Computed values

[HSE06 hybrid DFT] Ag2AuAl in P4/mmm: calculated band gap = 0.00 eV
[HSE06 hybrid DFT] iron in Fm-3m, +1.5% uniaxial strain along [111]: calculated band gap = 0.00 eV; vs lab value: unstrained Fe (Im-3m): band gap 0 eV (a metal, no gap)
[GGA-PBEsol] NaHgS in C2/m, on the lattice of NaHgSe: calculated band gap = 1.72 eV
[HISS] CrMoPt6 in P-6m2: calculated band gap = 0.00 eV
[HSE12s] lanthanum oxyorthosilicate in C2/c, -1.5% biaxial strain in the (001) plane: calculated band gap = 5.80 eV; vs lab value: La2SiO5 (P21/c): optical gap 4.94 eV (undoped, indirect Tauc plot, diffuse reflectance)
[HSE06 hybrid DFT] Be4OsGe in F-43m, on the lattice of Be4FeGe: calculated band gap = 0.00 eV
[PBEsol+D3(BJ)] HgS in Pnma: calculated band gap = 1.64 eV; vs lab value: HgS (P3121): band gap 2.1 eV (red form)
[DFT-LDA] Ru7Co in P-6m2: calculated band gap = 0.00 eV
[r2SCAN meta-GGA] Y3Pt2Ag3 in P-62m: calculated band gap = 0.00 eV
[AM05] Cr3Si-type Nb3Sb, +2% uniaxial strain along [001]: calculated band gap = 0.00 eV; vs lab value: unstrained Nb3Sb (A15, Pm-3n): band gap 0 eV (a metal, no gap)
[optB88-vdW] GeAs2Te4 in R-3m, +1% biaxial strain in the (0001) plane: calculated band gap = 0.18 eV
[HSE06 hybrid DFT] Ta3W3Mo2 in Immm, +2.4% uniaxial strain along [001]: calculated band gap = 0.00 eV
[HISS] Ru3RhPt2 in P3m1: calculated band gap = 0.00 eV
[PBE0] C4Cl4S3 in P-1, -1.5% biaxial strain in the (001) plane: calculated band gap = 3.91 eV
[M06-SX] PbCdS2 in P4/mmm: calculated band gap = 0.00 eV
[HSE06 hybrid DFT] Cs2CdGeTe4 in I-42m: calculated band gap = 1.64 eV